Relaxed structures from a DFT study of C on Si's site at the C core of the basal 90° Shockley partial in SiC (P63mc)

They can include metastable forms and reference structures, such as a clean host or a free molecule. Learned potentials proposed many of the starting structures, and made any amorphous part.

The defect in the dipole's cell (C449Si447, charge +1, net moment 1 μB), relaxed in r2SCAN:
896
Lattice="19.5304 -20.1947 -1.4829 17.7455 20.1947 1.5496 0 0 12.3107" pbc="T T T"
C 7.055 -2.982 -0.104
Si 5.36 -2.258 -0.115
C 19.102 -17.97 -0.037
Si 20.903 -17.346 -0.037
C 20.983 -15.452 -0.012
C 15.688 -15.421 -0.015
Si 17.464 -14.798 -0.01
Si 22.777 -14.829 -0.006
C 17.497 -12.905 0.013
C 22.814 -12.923 0.022
Si 15.736 -12.27 0.014
Si 21.041 -12.287 0.02
Si 26.39 -12.321 0.044
C 10.428 -10.411 0.025
C 15.733 -10.391 0.034
C 21.05 -10.391 0.04
Si 13.96 -9.77 0.033
Si 19.271 -9.758 0.042
Si 24.618 -9.752 0.049
C 8.647 -7.945 0.006
C 13.935 -7.89 0.05
Si 10.415 -7.342 0.034
C 31.812 -5.318 0.026
Si 6.946 -4.852 -0.035
Si 28.178 -4.587 0.036
C 33.734 -2.81 -0.009
C 28.169 -2.609 0.001
Si 31.965 -2.155 -0.023
C 26.399 -10.401 0.051
C 19.247 -7.862 0.062
C 24.614 -7.833 0.066
C 29.972 -7.829 0.051
Si 15.691 -7.253 0.061
Si 21.019 -7.231 0.068
Si 26.398 -7.185 0.066
C 10.404 -5.487 0.051
C 15.635 -5.369 0.084
C 20.965 -5.338 0.09
C 26.382 -5.26 0.081
Si 12.135 -4.809 0.087
Si 17.384 -4.725 0.091
Si 22.734 -4.696 0.097
C 12.083 -2.928 0.139
C 17.261 -2.833 0.112
C 22.621 -2.799 0.126
Si 10.325 -2.407 0.114
Si 15.458 -2.218 0.118
Si 20.789 -2.189 0.121
Si 26.231 -2.087 0.133
C 20.583 -0.303 0.14
Si 18.771 0.324 0.131
C 15.254 -0.333 0.153
Si 13.427 0.278 0.201
Si 24.049 0.377 0.194
C 25.863 -0.221 0.304
C 9.901 -0.581 0.449
C 8.317 -0.564 1.1
C 29.603 -0.198 1.302
C 4.457 -2.875 1.441
Si 7.902 -2.393 1.439
Si 2.727 -2.215 1.446
C 2.937 -0.32 1.407
Si 4.769 0.288 1.359
Si 31.413 0.395 1.429
C 4.941 2.179 1.425
Si 6.782 2.757 1.432
Si 18.247 -17.33 1.505
C 23.658 -15.475 1.529
C 18.327 -15.44 1.526
Si 14.834 -14.77 1.528
Si 20.111 -14.811 1.53
C 14.855 -12.889 1.55
Si 7.766 -7.347 1.54
C 7.78 -5.493 1.523
C 30.996 -2.759 1.529
Si 34.671 -2.187 1.524
Si 29.205 -2.064 1.501
C 34.874 -0.291 1.488
Si 36.685 0.334 1.498
C 31.585 2.279 1.499
Si 33.363 2.887 1.511
Si 28.168 3.028 1.528
C 6.822 4.668 1.489
C 28.18 4.871 1.542
Si 29.949 5.458 1.54
C 12.206 9.774 1.55
Si 10.429 10.432 1.543
C 15.8 12.309 1.529
C 21.102 12.286 1.533
Si 17.586 12.932 1.527
Si 22.874 12.891 1.535
Si 12.242 12.97 1.527
C 17.646 14.825 1.504
C 22.916 14.767 1.509
Si 14.1 15.483 1.502
Si 19.438 15.452 1.5
C 19.558 17.35 1.469
Si 17.814 17.995 1.469
C 25.488 -12.95 1.575
C 20.15 -12.912 1.554
Si 13.091 -12.263 1.551
Si 18.382 -12.28 1.556
Si 23.713 -12.298 1.566
C 13.085 -10.398 1.568
C 18.386 -10.391 1.576
C 23.724 -10.392 1.584
Si 11.31 -9.796 1.566
Si 16.611 -9.76 1.577
Si 21.941 -9.756 1.584
Si 27.291 -9.754 1.594
C 11.296 -7.933 1.576
C 16.583 -7.87 1.597
C 21.926 -7.851 1.603
C 27.295 -7.823 1.601
Si 13.049 -7.29 1.593
Si 18.347 -7.24 1.604
Si 23.705 -7.213 1.608
Si 29.079 -7.179 1.589
C 13.013 -5.418 1.621
C 18.289 -5.352 1.627
C 23.663 -5.311 1.629
C 29.092 -5.241 1.576
Si 9.541 -4.915 1.6
Si 14.746 -4.748 1.631
Si 20.048 -4.714 1.633
Si 25.443 -4.652 1.631
Si 30.923 -4.666 1.562
C 9.566 -3.088 1.644
C 10.511 2.077 1.642
C 21.252 2.23 1.648
C 26.435 2.39 1.64
Si 12.304 2.765 1.646
Si 17.7 2.837 1.642
Si 22.986 2.882 1.647
C 12.237 4.668 1.604
C 17.615 4.726 1.612
C 22.923 4.763 1.612
Si 8.63 5.275 1.556
Si 14.02 5.328 1.604
Si 19.378 5.366 1.608
Si 24.663 5.436 1.597
C 8.637 7.21 1.553
C 13.992 7.237 1.579
C 19.34 7.259 1.584
C 24.644 7.303 1.579
C 29.954 7.325 1.56
Si 12.203 7.859 1.569
Si 17.558 7.88 1.579
Si 22.869 7.899 1.58
Si 28.18 7.928 1.564
C 17.551 9.771 1.557
C 22.857 9.769 1.563
Si 15.776 10.406 1.55
Si 21.089 10.4 1.556
Si 26.397 10.387 1.566
C 14.645 -2.857 1.664
C 19.928 -2.82 1.656
C 25.353 -2.747 1.668
Si 12.862 -2.257 1.685
Si 18.115 -2.201 1.655
Si 23.486 -2.162 1.67
C 17.922 -0.316 1.671
C 23.231 -0.28 1.72
Si 16.105 0.308 1.683
Si 21.42 0.34 1.683
C 15.939 2.2 1.651
C 12.579 -0.377 1.766
Si 10.709 0.179 1.887
Si 26.616 0.55 1.879
Si 7.498 0.204 2.746
Si 28.843 0.556 2.813
C 5.626 -0.361 2.873
C 19.102 -17.97 3.041
Si 20.903 -17.346 3.04
Si 6.939 -4.851 3.048
C 7.025 -2.978 2.997
Si 5.346 -2.254 2.974
C 32.227 -0.264 2.979
Si 2.079 0.32 2.956
Si 34.036 0.353 3.022
C 7.688 2.101 2.964
C 2.242 2.211 2.979
C 34.203 2.241 3.047
C 29.01 2.396 3.044
Si 4.059 2.823 2.973
Si 30.77 2.952 3.046
Si 5.932 5.326 3.031
C 14.976 14.841 3.044
C 20.294 14.809 3.043
Si 22.078 15.423 3.04
Si 16.781 15.465 3.039
C 16.897 17.364 3.013
C 20.983 -15.452 3.065
C 15.688 -15.421 3.063
Si 17.464 -14.798 3.068
Si 22.777 -14.829 3.072
C 17.498 -12.905 3.09
C 22.814 -12.923 3.099
Si 15.736 -12.27 3.092
Si 21.041 -12.286 3.098
Si 26.389 -12.321 3.122
C 10.428 -10.408 3.103
C 15.733 -10.392 3.112
C 21.05 -10.391 3.118
C 26.398 -10.401 3.129
Si 13.96 -9.771 3.112
Si 19.27 -9.758 3.119
Si 24.618 -9.752 3.127
C 8.646 -7.947 3.085
C 13.936 -7.894 3.132
C 19.246 -7.861 3.14
C 24.614 -7.833 3.143
C 29.972 -7.829 3.129
Si 10.417 -7.348 3.118
Si 15.691 -7.254 3.141
Si 21.019 -7.231 3.145
Si 26.397 -7.184 3.144
C 10.408 -5.499 3.143
C 31.812 -5.318 3.103
Si 28.178 -4.587 3.113
C 33.734 -2.811 3.068
C 28.169 -2.608 3.078
Si 31.966 -2.155 3.054
Si 9.547 2.686 3.135
C 9.53 4.62 3.116
C 14.936 4.708 3.149
C 25.548 4.835 3.137
C 30.812 4.821 3.073
Si 11.321 5.291 3.133
Si 16.709 5.353 3.146
Si 22.029 5.386 3.146
Si 27.301 5.473 3.092
C 11.311 7.216 3.11
C 16.672 7.251 3.121
C 21.997 7.27 3.123
C 27.296 7.331 3.101
Si 9.53 7.857 3.093
Si 14.884 7.871 3.115
Si 20.219 7.886 3.119
Si 25.52 7.919 3.114
C 9.536 9.783 3.082
C 14.882 9.771 3.093
C 20.208 9.769 3.099
C 25.511 9.778 3.107
Si 13.105 10.413 3.086
Si 18.438 10.404 3.092
Si 23.737 10.39 3.099
C 13.126 12.327 3.069
C 18.459 12.301 3.069
C 23.739 12.261 3.08
Si 14.921 12.943 3.065
Si 20.237 12.92 3.068
C 15.638 -5.371 3.166
C 20.964 -5.338 3.168
C 26.382 -5.26 3.159
Si 12.135 -4.814 3.166
Si 17.386 -4.725 3.171
Si 22.733 -4.696 3.174
C 12.082 -2.932 3.215
C 17.272 -2.833 3.196
C 22.619 -2.799 3.204
Si 10.322 -2.409 3.24
Si 15.476 -2.218 3.206
Si 20.786 -2.189 3.199
Si 26.23 -2.087 3.21
C 15.256 -0.333 3.232
C 20.582 -0.304 3.218
Si 18.77 0.323 3.209
C 13.246 2.169 3.199
C 18.607 2.215 3.185
C 23.87 2.263 3.192
Si 15.02 2.816 3.185
Si 20.356 2.853 3.181
Si 25.57 2.977 3.176
C 20.277 4.738 3.152
Si 13.428 0.279 3.278
Si 24.048 0.376 3.272
C 25.86 -0.221 3.381
C 9.9 -0.577 3.527
C 8.314 -0.558 4.179
C 29.604 -0.198 4.379
Si 4.765 0.29 4.441
C 4.454 -2.874 4.531
Si 7.9 -2.388 4.53
Si 2.725 -2.214 4.529
C 2.935 -0.319 4.487
Si 31.412 0.395 4.505
C 4.94 2.181 4.505
Si 6.78 2.764 4.513
C 19.565 17.35 4.545
Si 17.818 17.995 4.545
C 18.007 19.891 4.519
Si 18.247 -17.33 4.582
C 23.657 -15.474 4.607
C 18.327 -15.44 4.603
Si 14.834 -14.77 4.605
Si 20.111 -14.811 4.608
C 14.855 -12.889 4.627
C 20.15 -12.913 4.632
Si 13.091 -12.263 4.63
Si 18.382 -12.28 4.633
Si 23.712 -12.298 4.644
C 13.085 -10.398 4.648
Si 11.31 -9.795 4.647
Si 7.766 -7.344 4.618
C 7.781 -5.49 4.604
Si 30.923 -4.666 4.639
C 30.996 -2.759 4.606
Si 34.671 -2.187 4.601
Si 29.205 -2.063 4.578
C 34.874 -0.291 4.566
Si 36.686 0.334 4.576
C 31.585 2.278 4.576
Si 33.363 2.888 4.588
Si 28.168 3.028 4.604
C 6.821 4.672 4.569
C 28.18 4.872 4.619
Si 8.629 5.278 4.638
Si 29.949 5.459 4.617
C 8.636 7.213 4.632
C 29.954 7.326 4.637
Si 12.204 7.859 4.647
Si 28.18 7.93 4.641
C 12.206 9.775 4.628
C 17.551 9.771 4.635
C 22.857 9.769 4.641
Si 10.429 10.432 4.621
Si 15.776 10.406 4.628
Si 21.089 10.399 4.634
Si 26.396 10.387 4.645
C 15.801 12.31 4.607
C 21.101 12.285 4.612
Si 17.586 12.932 4.604
Si 22.873 12.89 4.613
Si 12.242 12.97 4.605
C 17.647 14.826 4.582
C 22.912 14.766 4.589
Si 14.1 15.483 4.579
Si 19.441 15.453 4.577
C 25.488 -12.949 4.654
C 18.386 -10.391 4.654
C 23.724 -10.391 4.661
Si 16.611 -9.76 4.656
Si 21.941 -9.756 4.661
Si 27.291 -9.754 4.672
C 11.296 -7.932 4.661
C 16.583 -7.87 4.677
C 21.926 -7.851 4.681
C 27.295 -7.823 4.679
Si 13.049 -7.29 4.675
Si 18.347 -7.24 4.683
Si 23.704 -7.213 4.686
Si 29.079 -7.179 4.667
C 13.013 -5.418 4.703
C 18.289 -5.352 4.707
C 23.663 -5.311 4.706
C 29.092 -5.241 4.653
Si 9.541 -4.91 4.69
Si 14.746 -4.748 4.712
Si 20.048 -4.714 4.712
Si 25.443 -4.652 4.709
C 14.645 -2.857 4.745
C 19.928 -2.82 4.738
C 25.353 -2.747 4.746
Si 18.114 -2.202 4.74
Si 23.486 -2.162 4.747
C 10.512 2.079 4.724
C 15.939 2.2 4.73
C 21.252 2.23 4.725
C 26.435 2.391 4.717
Si 12.304 2.765 4.726
Si 17.701 2.837 4.72
Si 22.986 2.882 4.724
C 12.238 4.668 4.682
C 17.616 4.726 4.69
C 22.923 4.763 4.689
Si 14.02 5.329 4.682
Si 19.378 5.367 4.686
Si 24.663 5.436 4.675
C 13.992 7.237 4.657
C 19.34 7.259 4.662
C 24.644 7.304 4.656
Si 17.558 7.88 4.657
Si 22.869 7.898 4.658
C 9.564 -3.083 4.774
Si 12.862 -2.257 4.764
C 12.58 -0.377 4.843
C 17.923 -0.316 4.751
C 23.23 -0.28 4.798
Si 16.107 0.307 4.763
Si 21.42 0.34 4.76
Si 10.708 0.179 4.969
Si 26.615 0.55 4.954
Si 7.497 0.207 5.824
Si 28.843 0.556 5.888
C 5.627 -0.361 5.953
Si 2.077 0.321 6.035
C 7.685 2.102 6.043
C 19.101 -17.969 6.119
Si 20.903 -17.345 6.118
C 20.983 -15.452 6.143
C 15.688 -15.421 6.14
Si 17.464 -14.798 6.145
Si 22.777 -14.829 6.15
Si 6.944 -4.845 6.131
C 7.044 -2.972 6.098
C 33.734 -2.81 6.146
Si 5.354 -2.253 6.063
Si 31.965 -2.155 6.131
C 32.225 -0.264 6.057
Si 34.036 0.353 6.1
C 2.241 2.212 6.057
C 34.203 2.241 6.125
C 29.01 2.396 6.121
Si 4.057 2.824 6.051
Si 30.77 2.952 6.123
Si 5.931 5.328 6.11
C 13.126 12.327 6.147
C 18.459 12.301 6.147
Si 14.921 12.943 6.142
Si 20.237 12.92 6.146
C 14.976 14.841 6.121
C 20.294 14.809 6.123
Si 22.077 15.424 6.121
Si 16.781 15.465 6.116
C 16.897 17.364 6.089
C 17.498 -12.905 6.168
C 22.814 -12.923 6.177
Si 15.736 -12.27 6.17
Si 21.041 -12.287 6.176
Si 26.389 -12.32 6.2
C 10.427 -10.411 6.18
C 15.733 -10.391 6.19
C 21.05 -10.391 6.196
C 26.398 -10.401 6.207
Si 13.96 -9.77 6.192
Si 19.271 -9.758 6.197
Si 24.618 -9.752 6.205
C 8.648 -7.944 6.164
C 13.935 -7.89 6.213
C 19.247 -7.862 6.218
C 24.614 -7.833 6.221
C 29.973 -7.829 6.206
Si 10.415 -7.338 6.203
Si 15.691 -7.253 6.22
Si 21.019 -7.231 6.223
Si 26.397 -7.184 6.222
C 10.405 -5.483 6.237
C 15.635 -5.369 6.249
C 20.965 -5.338 6.246
C 26.382 -5.26 6.236
C 31.812 -5.318 6.181
Si 12.134 -4.807 6.246
Si 28.178 -4.587 6.191
C 28.169 -2.608 6.155
Si 9.546 2.677 6.219
C 9.53 4.615 6.197
C 14.936 4.708 6.227
C 20.277 4.738 6.23
C 25.548 4.834 6.214
C 30.812 4.821 6.15
Si 11.32 5.289 6.211
Si 16.709 5.353 6.224
Si 22.03 5.386 6.224
Si 27.301 5.473 6.169
C 11.31 7.214 6.188
C 16.671 7.251 6.199
C 21.997 7.27 6.201
C 27.296 7.331 6.178
Si 9.53 7.859 6.172
Si 14.884 7.87 6.193
Si 20.219 7.886 6.197
Si 25.52 7.919 6.191
C 9.536 9.784 6.16
C 14.882 9.771 6.171
C 20.208 9.769 6.177
C 25.511 9.778 6.185
Si 13.105 10.413 6.164
Si 18.438 10.405 6.17
Si 23.738 10.391 6.177
C 23.74 12.263 6.158
Si 17.383 -4.725 6.252
Si 22.734 -4.696 6.252
C 12.082 -2.927 6.293
C 17.26 -2.833 6.281
C 22.62 -2.799 6.282
Si 15.456 -2.219 6.295
Si 20.789 -2.188 6.277
Si 26.23 -2.087 6.287
C 15.256 -0.334 6.312
C 20.583 -0.304 6.296
Si 18.771 0.324 6.287
Si 24.048 0.376 6.349
C 13.246 2.167 6.277
C 18.608 2.215 6.263
C 23.87 2.263 6.269
Si 15.019 2.817 6.263
Si 20.357 2.854 6.259
Si 25.57 2.977 6.253
Si 10.327 -2.404 6.371
Si 13.431 0.277 6.354
C 25.861 -0.221 6.458
C 9.904 -0.575 6.601
C 8.324 -0.548 7.255
C 29.6 -0.198 7.457
Si 4.768 0.292 7.521
C 4.44 -2.874 7.603
Si 7.928 -2.379 7.641
Si 2.717 -2.213 7.604
C 2.935 -0.318 7.566
C 34.873 -0.291 7.643
Si 31.412 0.395 7.583
C 4.938 2.182 7.582
Si 6.778 2.763 7.591
C 6.82 4.671 7.648
C 19.557 17.35 7.623
Si 17.814 17.995 7.623
C 18.006 19.892 7.597
Si 18.246 -17.33 7.66
C 23.656 -15.474 7.685
C 18.327 -15.44 7.681
Si 14.834 -14.771 7.683
Si 20.111 -14.811 7.686
C 14.856 -12.89 7.705
C 20.15 -12.913 7.71
C 25.488 -12.95 7.732
Si 13.091 -12.265 7.707
Si 18.383 -12.28 7.711
Si 23.712 -12.298 7.722
C 13.086 -10.401 7.725
C 18.386 -10.392 7.731
C 23.724 -10.391 7.739
Si 11.312 -9.801 7.721
Si 16.612 -9.76 7.733
Si 21.941 -9.756 7.739
Si 27.291 -9.754 7.749
C 11.3 -7.942 7.733
Si 7.773 -7.336 7.696
Si 29.079 -7.179 7.744
C 7.793 -5.476 7.683
C 29.092 -5.241 7.731
Si 30.923 -4.666 7.717
C 30.995 -2.759 7.683
Si 34.67 -2.187 7.679
Si 29.204 -2.064 7.656
Si 36.684 0.335 7.654
C 31.584 2.279 7.654
Si 33.363 2.887 7.666
Si 28.169 3.027 7.681
C 28.18 4.871 7.697
Si 8.627 5.279 7.715
Si 29.949 5.458 7.694
C 8.636 7.213 7.71
C 13.991 7.235 7.734
C 19.34 7.259 7.74
C 24.644 7.304 7.734
C 29.953 7.324 7.715
Si 12.203 7.858 7.725
Si 17.558 7.88 7.735
Si 22.869 7.899 7.736
Si 28.18 7.928 7.719
C 12.206 9.774 7.706
C 17.551 9.771 7.713
C 22.858 9.77 7.719
Si 10.429 10.432 7.698
Si 15.776 10.406 7.706
Si 21.09 10.4 7.712
Si 26.397 10.388 7.723
C 15.8 12.309 7.685
C 21.102 12.287 7.69
Si 17.585 12.932 7.682
Si 22.875 12.893 7.692
Si 12.242 12.97 7.683
C 17.646 14.825 7.66
C 22.915 14.769 7.669
Si 14.1 15.483 7.657
Si 19.438 15.453 7.655
C 16.585 -7.872 7.754
C 21.926 -7.851 7.759
C 27.295 -7.823 7.757
Si 13.045 -7.283 7.756
Si 18.348 -7.241 7.76
Si 23.705 -7.213 7.763
C 13.002 -5.404 7.79
C 18.29 -5.353 7.784
C 23.664 -5.311 7.784
Si 9.555 -4.872 7.797
Si 14.737 -4.747 7.795
Si 20.049 -4.714 7.789
Si 25.444 -4.652 7.786
C 14.607 -2.858 7.843
C 19.93 -2.82 7.814
C 25.354 -2.747 7.824
Si 18.118 -2.201 7.815
Si 23.487 -2.162 7.825
C 17.924 -0.315 7.828
Si 16.107 0.31 7.84
Si 21.421 0.341 7.838
C 10.508 2.05 7.813
C 15.941 2.202 7.807
C 21.253 2.23 7.803
C 26.435 2.39 7.794
Si 12.301 2.755 7.805
Si 17.702 2.838 7.797
Si 22.986 2.882 7.802
C 12.235 4.661 7.76
C 17.616 4.726 7.768
C 22.923 4.763 7.767
Si 14.018 5.325 7.759
Si 19.379 5.367 7.764
Si 24.663 5.436 7.752
Si 12.807 -2.252 7.864
C 12.588 -0.376 7.917
C 23.232 -0.28 7.876
C 9.633 -3.018 7.999
Si 26.613 0.55 8.03
Si 10.728 0.129 8.053
Si 7.517 0.202 8.899
C 5.634 -0.36 9.031
Si 28.845 0.557 8.968
C 7.002 -2.982 9.148
Si 5.335 -2.251 9.129
C 32.224 -0.264 9.135
Si 2.076 0.321 9.113
C 7.684 2.099 9.121
C 2.24 2.212 9.135
Si 4.056 2.824 9.13
C 19.101 -17.969 9.196
Si 20.902 -17.345 9.196
C 20.983 -15.452 9.221
C 15.688 -15.422 9.218
Si 17.464 -14.798 9.223
Si 22.777 -14.829 9.228
C 17.498 -12.906 9.246
Si 15.736 -12.271 9.248
C 8.647 -7.95 9.239
Si 6.933 -4.848 9.201
C 33.733 -2.81 9.224
C 28.169 -2.609 9.233
Si 31.965 -2.155 9.209
Si 34.035 0.353 9.178
C 34.203 2.241 9.203
C 29.009 2.396 9.199
Si 30.77 2.952 9.2
C 30.812 4.82 9.228
Si 5.931 5.327 9.188
Si 27.302 5.473 9.247
Si 9.53 7.858 9.249
C 9.536 9.783 9.238
C 14.882 9.77 9.248
Si 13.104 10.412 9.242
Si 18.438 10.404 9.248
C 13.126 12.327 9.224
C 18.459 12.3 9.225
C 23.745 12.267 9.235
Si 14.92 12.942 9.22
Si 20.236 12.92 9.224
C 14.976 14.841 9.199
C 20.291 14.809 9.199
Si 22.073 15.425 9.197
Si 16.78 15.465 9.194
C 16.895 17.364 9.168
C 22.814 -12.923 9.255
Si 21.041 -12.287 9.253
Si 26.389 -12.321 9.278
C 10.428 -10.411 9.258
C 15.733 -10.392 9.267
C 21.051 -10.391 9.273
C 26.398 -10.401 9.285
Si 13.96 -9.772 9.268
Si 19.271 -9.759 9.275
Si 24.618 -9.752 9.282
C 13.937 -7.893 9.287
C 19.248 -7.862 9.295
C 24.614 -7.833 9.299
C 29.972 -7.829 9.284
Si 10.418 -7.362 9.271
Si 15.692 -7.254 9.296
Si 21.02 -7.231 9.301
Si 26.398 -7.185 9.299
C 10.41 -5.527 9.296
C 15.638 -5.372 9.322
C 20.966 -5.338 9.323
C 26.382 -5.26 9.314
C 31.812 -5.318 9.259
Si 12.094 -4.781 9.325
Si 17.385 -4.726 9.327
Si 22.735 -4.696 9.33
Si 28.178 -4.587 9.268
C 18.608 2.216 9.341
C 23.871 2.263 9.347
Si 9.542 2.678 9.288
Si 15.021 2.816 9.34
Si 20.357 2.854 9.337
Si 25.571 2.976 9.331
C 9.528 4.615 9.271
C 14.936 4.707 9.305
C 20.277 4.739 9.308
C 25.548 4.834 9.292
Si 11.319 5.287 9.288
Si 16.709 5.353 9.301
Si 22.03 5.386 9.302
C 11.31 7.213 9.265
C 16.671 7.251 9.277
C 21.997 7.27 9.278
C 27.295 7.33 9.256
Si 14.883 7.868 9.27
Si 20.219 7.886 9.275
Si 25.52 7.918 9.269
C 20.208 9.769 9.254
C 25.511 9.776 9.262
Si 23.74 10.393 9.255
C 11.867 -2.862 9.382
C 17.266 -2.833 9.351
C 22.621 -2.799 9.359
C 10.312 -2.42 9.43
Si 15.466 -2.215 9.362
Si 20.79 -2.188 9.355
Si 26.231 -2.088 9.365
C 15.258 -0.332 9.388
C 20.584 -0.303 9.373
Si 13.431 0.276 9.434
Si 18.771 0.325 9.365
Si 24.049 0.377 9.427
C 13.25 2.165 9.354
C 25.864 -0.221 9.536
C 9.979 -0.785 9.663
C 8.365 -0.6 10.299
C 29.6 -0.197 10.535
Si 7.926 -2.403 10.634
C 2.935 -0.319 10.642
Si 4.768 0.291 10.595
Si 18.247 -17.33 10.738
C 9.644 -3.036 10.721
C 4.443 -2.876 10.68
Si 2.719 -2.214 10.684
Si 29.204 -2.065 10.734
C 34.873 -0.291 10.721
Si 36.684 0.335 10.732
Si 31.412 0.396 10.662
C 4.938 2.181 10.66
C 31.584 2.279 10.732
Si 6.779 2.76 10.668
Si 33.363 2.887 10.744
C 6.82 4.669 10.725
C 17.645 14.825 10.737
C 22.909 14.764 10.744
Si 14.099 15.483 10.734
Si 19.437 15.453 10.733
C 19.557 17.35 10.702
Si 17.813 17.995 10.702
C 18.005 19.892 10.675
C 23.657 -15.474 10.762
C 18.327 -15.44 10.759
Si 14.834 -14.771 10.761
Si 20.111 -14.811 10.764
C 25.488 -12.95 10.809
C 14.856 -12.89 10.783
C 20.15 -12.913 10.788
Si 13.091 -12.265 10.785
Si 18.383 -12.28 10.789
Si 23.712 -12.298 10.8
C 13.086 -10.401 10.802
C 18.386 -10.392 10.809
C 23.724 -10.392 10.817
Si 11.312 -9.801 10.801
Si 16.612 -9.76 10.81
Si 21.941 -9.756 10.817
Si 27.291 -9.754 10.827
C 11.299 -7.941 10.812
C 16.585 -7.872 10.831
C 21.926 -7.851 10.836
C 27.295 -7.823 10.835
Si 7.772 -7.34 10.771
Si 13.046 -7.284 10.822
Si 18.348 -7.241 10.837
Si 23.705 -7.213 10.841
Si 29.079 -7.179 10.822
C 7.791 -5.481 10.751
C 13.004 -5.405 10.846
C 29.092 -5.241 10.809
Si 9.557 -4.892 10.802
Si 30.923 -4.666 10.795
C 30.995 -2.759 10.762
Si 34.67 -2.187 10.757
Si 28.168 3.027 10.76
C 12.232 4.657 10.836
C 17.616 4.726 10.846
C 22.923 4.763 10.845
C 28.18 4.871 10.775
Si 8.628 5.277 10.791
Si 14.017 5.323 10.837
Si 19.379 5.367 10.841
Si 24.663 5.436 10.83
Si 29.949 5.458 10.772
C 8.636 7.211 10.787
C 13.99 7.233 10.812
C 19.34 7.259 10.817
C 24.644 7.304 10.812
C 29.954 7.324 10.793
Si 12.203 7.858 10.802
Si 17.558 7.88 10.812
Si 22.869 7.9 10.813
Si 28.18 7.928 10.797
C 12.206 9.774 10.783
C 17.551 9.771 10.79
C 22.858 9.771 10.796
Si 10.429 10.432 10.776
Si 15.776 10.405 10.784
Si 21.089 10.399 10.789
Si 26.396 10.384 10.8
C 15.8 12.309 10.762
C 21.101 12.285 10.767
Si 17.585 12.931 10.76
Si 22.873 12.89 10.768
Si 12.242 12.97 10.76
C 18.29 -5.353 10.86
C 23.664 -5.311 10.862
Si 14.738 -4.747 10.859
Si 20.049 -4.714 10.866
Si 25.444 -4.652 10.864
C 14.611 -2.856 10.879
C 19.93 -2.82 10.89
C 25.354 -2.747 10.901
Si 12.813 -2.25 10.903
Si 18.118 -2.201 10.89
Si 23.487 -2.162 10.902
C 17.924 -0.315 10.905
Si 16.107 0.31 10.918
Si 21.421 0.341 10.916
C 10.5 2.036 10.856
C 15.941 2.202 10.885
C 21.253 2.23 10.881
C 26.435 2.39 10.873
Si 12.299 2.748 10.875
Si 17.702 2.838 10.875
Si 22.987 2.882 10.88
C 12.581 -0.374 11.001
C 23.233 -0.28 10.953
Si 10.701 0.125 11.1
Si 26.614 0.55 11.11
Si 7.514 0.185 11.968
Si 28.845 0.556 12.048
C 5.634 -0.366 12.1
C 32.225 -0.264 12.212
Si 2.077 0.32 12.189
C 7.689 2.088 12.191
C 2.24 2.212 12.213
Si 4.057 2.823 12.207
C 16.895 17.364 12.246
Si 34.036 0.353 12.255
C 34.203 2.241 12.28
C 29.009 2.396 12.277
Si 30.77 2.952 12.279
C 9.531 4.608 12.345
C 30.812 4.82 12.306
Si 5.931 5.327 12.265
Si 27.301 5.473 12.325
C 11.31 7.213 12.343
C 27.295 7.33 12.334
Si 9.531 7.857 12.326
Si 14.883 7.869 12.347
Si 25.52 7.918 12.347
C 9.536 9.783 12.315
C 14.882 9.77 12.326
C 20.208 9.769 12.332
C 25.511 9.776 12.34
Si 13.104 10.412 12.319
Si 18.438 10.404 12.325
Si 23.739 10.392 12.332
C 13.126 12.327 12.302
C 18.459 12.3 12.302
C 23.743 12.266 12.312
Si 14.92 12.942 12.298
Si 20.236 12.92 12.301
C 14.976 14.841 12.277
C 20.291 14.809 12.277
Si 22.073 15.423 12.274
Si 16.78 15.465 12.272
C 13.245 2.168 12.431
C 18.608 2.215 12.418
C 23.871 2.263 12.425
Si 9.547 2.667 12.359
Si 15.018 2.816 12.417
Si 20.357 2.854 12.415
Si 25.57 2.977 12.41
C 14.935 4.707 12.382
C 20.277 4.738 12.385
C 25.548 4.834 12.37
Si 11.32 5.286 12.365
Si 16.709 5.353 12.379
Si 22.03 5.386 12.379
C 16.671 7.251 12.354
C 21.997 7.27 12.356
Si 20.219 7.886 12.353
C 18.006 19.891 13.752
